Calculated properties

1. Si-terminated NiSi$_{2}$(111) surface with one Si atom at 1.4 Å depth replaced by Cu: r2SCAN+rVV10 on rescaled rev-vdW-DF2 geometries (remark: the same calculation in rev-vdW-DF2 missed its lab check on pure metals) formation energy of substitutional Cu on the Si site (referenced to the elemental solids) 0.24 eV, segregation energy relative to the equivalent site 4.6 Å below the surface (negative if this site is favored) 0.52 eV
2. O in place of one Ni atom in the top plane of the ferromagnetic Ni(111) surface, O relaxes off the site: rev-vdW-DF2 (remark: this method missed its lab check on pure metals; metastable, as the impurity lies lower away from the site) substitutional formation energy (O from H$_{2}$O(g) − H$_{2}$(g), Ni to ferromagnetic solid Ni) 1.29 eV, segregation energy relative to the equivalent site 4.0 Å below the surface (negative if this site is favored) -1.72 eV
3. substitutional Br atom in the top layer of Ru(0001), Br relaxes off the site: RPBE on rescaled rev-vdW-DF2 geometries (remark: the same calculation in rev-vdW-DF2 missed its lab check on pure metals) substitution energy of Br for Ru (Br referenced to gas-phase HBr minus ½ H$_{2}$, Ru to solid Ru) -0.15 eV, segregation energy relative to the equivalent site 4.2 Å below the surface (negative if this site is favored) -4.89 eV
4. Al-terminated Al$_{3}$Ti(110) surface with one Al atom at 5.4 Å depth replaced by Pt: BEEF-vdW on rescaled rev-vdW-DF2 geometries (remark: the same calculation in rev-vdW-DF2 missed its lab check on pure metals) formation energy of substitutional Pt on the Al site (referenced to the elemental solids) -0.70 eV
5. Al-terminated NiAl(100) surface with one Al atom at 5.7 Å depth replaced by I: rev-vdW-DF2 (remark: this method missed its lab check on pure metals; the clean slab may be magnetic) substitution energy of I for Al (I referenced to gas-phase HI minus ½ H$_{2}$, Al to solid Al) 4.50 eV
6. Al-terminated RuAl(100) surface with one Al atom at 2.8 Å depth replaced by Si: rev-vdW-DF2 (remark: this method missed its lab check on pure metals) formation energy of substitutional Si on the Al site (referenced to the elemental solids) -0.16 eV, segregation energy relative to the equivalent site 5.8 Å below the surface (negative if this site is favored) 0.20 eV
7. Al in place of one Ti atom 2.2 Å below the TiN(100) surface: rev-vdW-DF2 (remark: this method missed its lab check on pure metals) formation energy of substitutional Al on the Ti site (referenced to the elemental solids) 1.74 eV, segregation energy relative to the equivalent site 4.2 Å below the surface (negative if this site is favored) 0.09 eV
8. C substituting for one Si atom at a depth of 5.1 Å in Si/Ti-terminated Ti$_{5}$Si$_{3}$(0001): BEEF-vdW on rescaled rev-vdW-DF2 geometries (remark: the same calculation in rev-vdW-DF2 missed its lab check on pure metals) ΔE$_{f}$(C_Si) vs. CH$_{4}$(g) − 2 H$_{2}$(g) and solid Si 3.09 eV
9. Ru_Ti in a-TiSi, mean over sites: RPBE on r2SCAN geometries (remark: not checked against measurements; a learned potential made the glass) substitution energy with bulk Ru and bulk Ti as reference states 0.24 eV
10. Ir_W in a-W$_{36}$Si$_{14}$N$_{50}$, mean over sites: PBEsol on r2SCAN geometries (remark: not checked against measurements; a learned potential made the glass; the glass settled further at some sites) substitution energy with bulk Ir and bulk W as reference states 0.37 eV
11. Rh on W's site in amorphous W36Si14N50, mean over sites: DFT-r2SCAN (remark: not checked against measurements; a learned potential made the glass; the glass settled further at some sites) substitution energy with bulk Rh and bulk W as reference states -0.16 eV
12. one Cl atom filling a monovacancy 4.4 Å beneath the Ir(111) surface: BEEF-vdW on rescaled rev-vdW-DF2 geometries (remark: the same calculation in rev-vdW-DF2 missed its lab check on pure metals) substitution energy of Cl for Ir (Cl referenced to gas-phase HCl minus ½ H$_{2}$, Ir to solid Ir) 5.07 eV
13. Co/Si-terminated CoSi(100) with one Si atom 0.6 Å below the surface replaced by Ni: BEEF-vdW on rescaled rev-vdW-DF2 geometries (remark: the same calculation in rev-vdW-DF2 missed its lab check on pure metals; the clean slab may be magnetic) energy change on replacing one Si with Ni (solid Si and ferromagnetic solid Ni reservoirs) 1.45 eV
14. one In atom filling a monovacancy 3.9 Å beneath the Pd(100) surface: BEEF-vdW on rescaled rev-vdW-DF2 geometries (remark: the same calculation in rev-vdW-DF2 missed its lab check on pure metals) E$_{form}$(In_Pd) with respect to InH$_{3}$(g) − 3/2 H$_{2}$(g) and solid Pd -3.98 eV
15. Ni substituting for one W atom at a depth of 3.1 Å in Si-terminated tetragonal WSi$_{2}$(112): rev-vdW-DF2 (remark: this method missed its lab check on pure metals) energy change on replacing one W with Ni (solid W and ferromagnetic solid Ni reservoirs) 0.80 eV, segregation energy relative to the equivalent site 5.1 Å below the surface (negative if this site is favored) -0.53 eV
16. B replacing one Ni atom in the topmost atomic layer of the Ni-terminated (100) surface of δ-Ni$_{2}$Si, axes b < a < c: BEEF-vdW on rescaled rev-vdW-DF2 geometries (remark: the same calculation in rev-vdW-DF2 missed its lab check on pure metals; the clean slab may be magnetic) substitution energy of B for Ni (B referenced to gas-phase BH$_{3}$ minus 3/2 H$_{2}$, Ni to ferromagnetic bulk Ni) 0.08 eV
17. one Si atom filling a monovacancy 3.1 Å beneath the W(100) surface: BEEF-vdW on rescaled rev-vdW-DF2 geometries (remark: the same calculation in rev-vdW-DF2 missed its lab check on pure metals) formation energy of substitutional Si on the W site (referenced to the elemental solids) 0.43 eV, segregation energy relative to the equivalent site 4.6 Å below the surface (negative if this site is favored) -0.48 eV
18. one Sb atom filling a monovacancy 2.2 Å beneath the Ti(0001) surface: RPBE on rescaled rev-vdW-DF2 geometries (remark: the same calculation in rev-vdW-DF2 missed its lab check on pure metals; magnetic, but relaxed without spin) E$_{form}$(Sb_Ti) with respect to SbH$_{3}$(g) − 3/2 H$_{2}$(g) and solid Ti -1.81 eV
19. Ir substituting for one Mo atom at a depth of 5.0 Å in Si-terminated tetragonal MoSi$_{2}$(112): rev-vdW-DF2 (remark: this method missed its lab check on pure metals) formation energy of substitutional Ir on the Mo site (referenced to the elemental solids) 0.45 eV
20. W in place of one Ta atom 4.2 Å below the Si-terminated TaSi2(10-12) surface: BEEF-vdW on rescaled rev-vdW-DF2 geometries (remark: the same calculation in rev-vdW-DF2 missed its lab check on pure metals) formation energy of substitutional W on the Ta site (referenced to the elemental solids) 0.58 eV
21. Mo in place of one Si atom 0.4 Å below the Si-terminated ZrSi2(021) surface, axes c < a < b, Mo relaxes off the site: r2SCAN+rVV10 on rescaled rev-vdW-DF2 geometries (remark: the same calculation in rev-vdW-DF2 missed its lab check on pure metals; a host atom moved far off its site) formation energy of substitutional Mo on the Si site (referenced to the elemental solids) 1.55 eV, segregation energy relative to the equivalent site 5.3 Å below the surface (negative if this site is favored) -1.18 eV
22. Al/Rh-terminated RhAl(110) with one Rh atom 4.3 Å below the surface replaced by Ge: r2SCAN+rVV10 on rescaled rev-vdW-DF2 geometries (remark: the same calculation in rev-vdW-DF2 missed its lab check on pure metals) formation energy of substitutional Ge on the Rh site (referenced to the elemental solids) 3.98 eV
23. Ni/Si-terminated NiSi(111) with one Si atom 0.3 Å below the surface replaced by Br, axes b < a < c, Br relaxes off the site: RPBE on rescaled rev-vdW-DF2 geometries (remark: the same calculation in rev-vdW-DF2 missed its lab check on pure metals) substitution energy of Br for Si (Br referenced to gas-phase HBr minus ½ H$_{2}$, Si to solid Si) 0.08 eV, segregation energy relative to the equivalent site 4.9 Å below the surface (negative if this site is favored) -3.55 eV
24. Si-terminated NbSi$_{2}$(10$\bar{1}$2) with one Nb atom 1.2 Å below the surface replaced by Mg: rev-vdW-DF2 (remark: this method missed its lab check on pure metals) formation energy of substitutional Mg on the Nb site (referenced to the elemental solids) 0.97 eV, segregation energy relative to the equivalent site 4.1 Å below the surface (negative if this site is favored) -1.85 eV